Relaxed structures from a DFT study of CHNH adsorbed on Al/Ni-terminated NiAl(110) precovered with 5.3 Al(CH3) per nm²

They can include metastable forms and reference structures, such as a clean host or a free molecule. Learned potentials proposed many of the starting structures, and made any amorphous part.

A slab (Al37C6H17NNi32), relaxed in rev-vdW-DF2 with the first 32 atoms held:
93
Lattice="9.9787 0 0 -3.3262 9.408 0 0 0 22.5" pbc="T T F"
Ni 0 0 6
Al 2.495 0 6
Ni 4.989 0 6
Al 7.484 0 6
Al -0.832 2.352 6
Ni 1.663 2.352 6
Al 4.158 2.352 6
Ni 6.652 2.352 6
Ni -1.663 4.704 6
Al 0.832 4.704 6
Ni 3.326 4.704 6
Al 5.821 4.704 6
Al -2.495 7.056 6
Ni 0 7.056 6
Al 2.495 7.056 6
Ni 4.989 7.056 6
Al 0.832 1.176 8.037
Ni 3.326 1.176 8.037
Al 5.821 1.176 8.037
Ni 8.316 1.176 8.037
Ni 0 3.528 8.037
Al 2.495 3.528 8.037
Ni 4.989 3.528 8.037
Al 7.484 3.528 8.037
Al -0.832 5.88 8.037
Ni 1.663 5.88 8.037
Al 4.158 5.88 8.037
Ni 6.653 5.88 8.037
Ni -1.663 8.232 8.037
Al 0.832 8.232 8.037
Ni 3.326 8.232 8.037
Al 5.821 8.232 8.037
Ni 6.646 2.349 10.042
Al 9.137 2.341 10.011
Al 0.869 4.741 10.047
Ni 3.353 4.725 10.03
Al 2.472 0.01 10.077
Ni 4.959 0.015 10.116
Ni 1.642 2.337 10.095
Al 4.141 2.346 10.06
Ni -1.642 4.685 10.058
Al 5.847 4.723 10.054
Al 7.462 7.029 10.068
Ni -0.018 7.071 10.08
Al 2.483 7.069 10.095
Ni 4.976 7.067 10.067
Ni -3.311 9.402 10.12
Al 4.127 9.388 10.062
Ni 0.018 3.534 11.936
Ni 8.291 1.183 11.979
Ni 5.018 3.554 11.987
Ni 3.36 1.198 12.13
Al 7.547 3.477 12.144
Al 2.563 3.573 12.062
Al -0.856 5.833 12.088
Al 4.128 5.907 12.077
Ni -1.652 8.113 12.092
Al 0.816 8.233 12.098
Al 5.802 8.217 12.097
Al 0.692 1.255 12.22
Al 5.797 1.262 12.152
Ni 6.631 5.799 12.239
Ni 3.277 8.325 12.232
Ni 1.606 5.898 12.263
C -0.759 9.142 13.503
N 1.987 0.994 13.614
Al 7.652 0.161 13.986
Al 0.699 4.512 13.953
Al 5.641 4.529 13.999
Al 7.42 7.119 14.02
Al 2.558 7.038 14.083
H -0.153 8.862 14.386
H 2.186 1.536 14.465
C 7.794 0.601 15.903
C 0.582 4.001 15.855
C 5.485 4.241 15.942
H 8.246 1.599 16.017
H -0.012 3.08 15.959
C -2.272 7.408 15.95
H 4.863 3.356 16.149
C 2.561 7.054 16.064
H -1.259 7.085 16.245
H -2.368 8.476 16.204
H 1.581 3.811 16.281
H 6.805 0.621 16.386
H 6.475 4.069 16.395
H 1.813 7.775 16.436
H 0.107 4.78 16.472
H 5.028 5.104 16.452
H 2.315 6.071 16.489
H 3.537 7.365 16.466
H 5.095 9.289 16.453
H 6.989 6.846 16.567

A slab (Al37C6H17NNi32), relaxed in rev-vdW-DF2 with the first 32 atoms held:
93
Lattice="9.9787 0 0 -3.3262 9.408 0 0 0 22.5" pbc="T T F"
Ni 0 0 6
Al 2.495 0 6
Ni 4.989 0 6
Al 7.484 0 6
Al -0.832 2.352 6
Ni 1.663 2.352 6
Al 4.158 2.352 6
Ni 6.652 2.352 6
Ni -1.663 4.704 6
Al 0.832 4.704 6
Ni 3.326 4.704 6
Al 5.821 4.704 6
Al -2.495 7.056 6
Ni 0 7.056 6
Al 2.495 7.056 6
Ni 4.989 7.056 6
Al 0.832 1.176 8.037
Ni 3.326 1.176 8.037
Al 5.821 1.176 8.037
Ni 8.316 1.176 8.037
Ni 0 3.528 8.037
Al 2.495 3.528 8.037
Ni 4.989 3.528 8.037
Al 7.484 3.528 8.037
Al -0.832 5.88 8.037
Ni 1.663 5.88 8.037
Al 4.158 5.88 8.037
Ni 6.653 5.88 8.037
Ni -1.663 8.232 8.037
Al 0.832 8.232 8.037
Ni 3.326 8.232 8.037
Al 5.821 8.232 8.037
Ni 6.646 2.349 10.041
Al 9.137 2.34 10.011
Al 0.869 4.741 10.047
Ni 3.353 4.724 10.03
Al 2.473 0.009 10.077
Ni 4.959 0.014 10.116
Ni 1.643 2.337 10.096
Al 4.141 2.346 10.06
Ni -1.641 4.685 10.057
Al 5.847 4.723 10.054
Al 7.463 7.029 10.068
Ni -0.017 7.071 10.081
Al 2.484 7.068 10.095
Ni 4.977 7.066 10.067
Ni -3.311 9.401 10.12
Al 4.127 9.388 10.062
Ni 0.019 3.534 11.935
Ni 8.292 1.183 11.98
Ni 5.018 3.553 11.987
Ni 3.36 1.197 12.13
Al 7.548 3.476 12.143
Al 2.563 3.573 12.063
Al -0.856 5.833 12.087
Al 4.13 5.906 12.076
Ni -1.651 8.113 12.092
Al 0.817 8.232 12.1
Al 5.802 8.217 12.098
Al 0.693 1.254 12.22
Al 5.797 1.262 12.152
Ni 6.632 5.8 12.237
Ni 3.277 8.324 12.233
Ni 1.607 5.897 12.262
C -0.759 9.142 13.503
N 1.987 0.994 13.614
Al 7.649 0.162 13.986
Al 0.696 4.514 13.953
Al 5.646 4.529 13.998
Al 7.42 7.119 14.019
Al 2.566 7.031 14.083
H -0.153 8.861 14.386
H 2.186 1.536 14.465
C 7.784 0.604 15.903
C 0.569 4.01 15.856
C 5.51 4.237 15.943
H 8.207 1.614 16.017
H -0.064 3.116 15.965
C -2.275 7.408 15.95
C 2.591 7.014 16.064
H 4.895 3.347 16.155
H -1.267 7.075 16.249
H -2.36 8.478 16.202
H 1.562 3.775 16.276
H 6.795 0.595 16.389
H 6.507 4.069 16.383
H 0.134 4.81 16.475
H 5.055 5.096 16.46
H 2.417 6.007 16.469
H 3.547 7.382 16.463
H 1.798 7.672 16.46
H 5.106 9.31 16.451
H 6.977 6.856 16.565

A slab (Al37C6H17NNi32), relaxed in rev-vdW-DF2 with the first 32 atoms held:
93
Lattice="9.9787 0 0 -3.3262 9.408 0 0 0 22.5" pbc="T T F"
Ni 0 0 6
Al 2.495 0 6
Ni 4.989 0 6
Al 7.484 0 6
Al -0.832 2.352 6
Ni 1.663 2.352 6
Al 4.158 2.352 6
Ni 6.652 2.352 6
Ni -1.663 4.704 6
Al 0.832 4.704 6
Ni 3.326 4.704 6
Al 5.821 4.704 6
Al -2.495 7.056 6
Ni 0 7.056 6
Al 2.495 7.056 6
Ni 4.989 7.056 6
Al 0.832 1.176 8.037
Ni 3.326 1.176 8.037
Al 5.821 1.176 8.037
Ni 8.316 1.176 8.037
Ni 0 3.528 8.037
Al 2.495 3.528 8.037
Ni 4.989 3.528 8.037
Al 7.484 3.528 8.037
Al -0.832 5.88 8.037
Ni 1.663 5.88 8.037
Al 4.158 5.88 8.037
Ni 6.653 5.88 8.037
Ni -1.663 8.232 8.037
Al 0.832 8.232 8.037
Ni 3.326 8.232 8.037
Al 5.821 8.232 8.037
Ni 1.671 2.339 10.048
Al -0.825 2.381 10.034
Al 4.167 2.373 10.01
Al 0.805 4.659 10.029
Ni 3.318 4.717 10.038
Al -0.855 9.358 10.036
Ni 6.643 9.401 10.038
Ni 4.966 0.025 10.139
Al 7.449 0.007 10.064
Ni 6.646 2.363 10.071
Ni 8.306 4.725 10.082
Al 5.826 4.757 10.055
Ni -0.007 7.023 10.079
Al 2.491 7.09 10.09
Ni 4.976 7.08 10.113
Al 7.468 7.066 10.114
Ni 3.296 1.18 11.892
Ni 1.62 5.739 11.949
Ni 8.338 1.229 11.95
Ni 4.952 3.591 11.962
Al 0.824 1.177 12.052
Al 2.546 3.473 12.137
Al 7.462 3.558 12.088
Al -0.873 5.89 12.119
Al 4.047 5.922 12.136
Al 0.836 8.138 12.137
Ni -0.004 3.499 12.199
Ni 6.53 5.917 12.244
Al 5.813 8.313 12.151
Ni 3.404 8.357 12.15
Al 5.762 1.357 12.282
Ni -1.621 8.29 12.252
N 1.978 8.361 13.713
C 6.1 0.07 13.767
Al 2.658 0.259 13.944
Al 9.055 2.242 13.968
Al 5.692 4.515 13.978
Al 0.872 4.792 13.972
Al 7.473 7.075 14.079
H 2.16 7.613 14.396
H 6.789 0.128 14.621
C 3.014 0.573 15.851
C 8.889 1.841 15.893
C 5.455 4.17 15.903
C 1.093 5.043 15.92
H 3.884 1.24 15.951
H 8.938 0.753 16.061
H 5.11 3.136 16.059
C 7.391 7.184 16.054
H 1.409 6.067 16.176
H 7.925 2.197 16.29
H 1.864 4.353 16.303
H 4.697 4.845 16.334
H 2.158 1.054 16.35
H 6.42 6.83 16.429
H -2.442 8.215 16.408
H -0.092 9.045 16.388
H -0.289 2.309 16.487
H 6.387 4.311 16.471
H 0.16 4.837 16.468
H -1.805 6.562 16.52

A slab (Al37C6H17NNi32), relaxed in rev-vdW-DF2 with the first 32 atoms held:
93
Lattice="9.9787 0 0 -3.3262 9.408 0 0 0 22.5" pbc="T T F"
Ni 0 0 6
Al 2.495 0 6
Ni 4.989 0 6
Al 7.484 0 6
Al -0.832 2.352 6
Ni 1.663 2.352 6
Al 4.158 2.352 6
Ni 6.652 2.352 6
Ni -1.663 4.704 6
Al 0.832 4.704 6
Ni 3.326 4.704 6
Al 5.821 4.704 6
Al -2.495 7.056 6
Ni 0 7.056 6
Al 2.495 7.056 6
Ni 4.989 7.056 6
Al 0.832 1.176 8.037
Ni 3.326 1.176 8.037
Al 5.821 1.176 8.037
Ni 8.316 1.176 8.037
Ni 0 3.528 8.037
Al 2.495 3.528 8.037
Ni 4.989 3.528 8.037
Al 7.484 3.528 8.037
Al -0.832 5.88 8.037
Ni 1.663 5.88 8.037
Al 4.158 5.88 8.037
Ni 6.653 5.88 8.037
Ni -1.663 8.232 8.037
Al 0.832 8.232 8.037
Ni 3.326 8.232 8.037
Al 5.821 8.232 8.037
Ni 6.664 2.346 10.049
Al 0.833 4.697 10.045
Ni 3.344 4.738 10.043
Ni 0.002 7.067 10.041
Al 2.504 7.088 10.048
Al -0.851 9.406 10.015
Al 4.129 9.363 10.032
Ni 4.964 0.018 10.06
Ni 1.648 2.325 10.122
Al -0.801 2.363 10.077
Al 4.17 2.396 10.052
Ni -1.652 4.682 10.131
Al 5.841 4.69 10.117
Ni 5.001 7.044 10.07
Al 7.476 7.019 10.068
Ni 6.643 9.406 10.075
Ni 8.292 1.105 11.912
Ni 3.276 1.199 11.941
Ni 1.675 5.939 11.978
Ni -1.647 8.242 11.977
Al 5.816 1.167 12.053
Ni 0.002 3.584 12.122
Al 2.472 3.602 12.081
Al -0.749 5.896 12.122
Al 4.187 5.866 12.087
Al 5.826 8.204 12.096
Al 0.762 8.296 12.144
Al 7.521 3.443 12.168
Ni 3.269 8.2 12.217
Ni 4.956 3.483 12.264
Ni 6.767 5.835 12.255
Al 0.831 1.077 12.414
Al 7.548 0.111 13.94
C 0.253 3.103 13.93
Al 4.056 2.092 13.957
Al 2.414 6.901 13.99
Al -2.363 7.244 13.974
Al 5.789 4.732 14.089
N 0.631 1.87 14.195
H 0.132 3.792 14.789
H 0.792 1.582 15.169
C 7.712 0.488 15.872
C 3.797 1.743 15.88
C 2.19 6.675 15.935
C -2.015 7.543 15.893
H 3.371 0.738 16.028
H 7.788 1.576 16.039
H -1.29 8.362 16.022
C 5.702 4.754 16.067
H 1.728 5.702 16.167
H 8.617 0.022 16.295
H 3.107 2.476 16.33
H 1.532 7.462 16.339
H 6.847 0.116 16.443
H 4.744 1.795 16.439
H 4.749 4.352 16.441
H -1.587 6.641 16.361
H 6.512 4.136 16.491
H 5.821 5.772 16.467
H 3.151 6.732 16.47
H 7.054 7.805 16.456

A slab (Al37C5H15Ni32), relaxed in rev-vdW-DF2 with the first 32 atoms held:
89
Lattice="9.9787 0 0 -3.3262 9.408 0 0 0 22.5" pbc="T T F"
Ni 0 0 6
Al 2.495 0 6
Ni 4.989 0 6
Al 7.484 0 6
Al -0.832 2.352 6
Ni 1.663 2.352 6
Al 4.158 2.352 6
Ni 6.652 2.352 6
Ni -1.663 4.704 6
Al 0.832 4.704 6
Ni 3.326 4.704 6
Al 5.821 4.704 6
Al -2.495 7.056 6
Ni 0 7.056 6
Al 2.495 7.056 6
Ni 4.989 7.056 6
Al 0.832 1.176 8.037
Ni 3.326 1.176 8.037
Al 5.821 1.176 8.037
Ni 8.316 1.176 8.037
Ni 0 3.528 8.037
Al 2.495 3.528 8.037
Ni 4.989 3.528 8.037
Al 7.484 3.528 8.037
Al -0.832 5.88 8.037
Ni 1.663 5.88 8.037
Al 4.158 5.88 8.037
Ni 6.653 5.88 8.037
Ni -1.663 8.232 8.037
Al 0.832 8.232 8.037
Ni 3.326 8.232 8.037
Al 5.821 8.232 8.037
Al 2.49 0.004 10.036
Al -0.824 2.345 10.019
Al 4.159 2.349 10.044
Ni 1.662 2.362 10.045
Ni 6.658 2.356 10.048
Ni -1.647 4.698 10.063
Al 0.862 4.724 10.072
Ni 3.344 4.718 10.067
Al 5.847 4.725 10.068
Al 7.466 7.033 10.066
Ni 0 7.058 10.064
Al 2.482 7.057 10.125
Ni 4.971 7.055 10.066
Ni 1.665 9.39 10.086
Al 4.133 9.391 10.073
Ni 6.641 9.394 10.051
Ni 3.297 1.164 11.964
Ni 8.343 1.192 11.982
Ni 0.044 3.464 11.985
Ni 5.024 3.536 12.003
Ni -1.679 8.256 11.998
Al 5.764 1.244 12.134
Al 2.569 3.488 12.139
Al 7.559 3.485 12.142
Al -0.83 5.872 12.071
Al 4.147 5.9 12.092
Al 5.807 8.229 12.089
Al 0.832 1.153 12.195
Ni 6.675 5.846 12.248
Al 0.764 8.247 12.171
Ni 1.634 5.817 12.261
Ni 3.279 8.34 12.257
Al 7.628 0.21 13.983
Al 0.647 4.515 13.986
Al 5.694 4.568 13.999
Al -2.38 7.208 13.984
Al 2.543 7.027 14.08
C 7.815 0.638 15.895
C 0.341 4.18 15.901
C 5.571 4.316 15.946
C -2.194 7.395 15.935
H 8.394 1.567 16.008
H -0.621 3.66 16.035
C 2.584 6.963 16.056
H 4.777 3.594 16.192
H -1.521 8.231 16.181
H 1.13 3.529 16.311
H 6.52 3.919 16.343
H 6.832 0.785 16.369
H 2.64 5.928 16.424
H -1.786 6.478 16.388
H 6.811 7.593 16.411
H 0.32 5.103 16.498
H 5.357 5.258 16.472
H 1.665 7.415 16.468
H 3.438 7.518 16.471
H 5.017 9.255 16.451
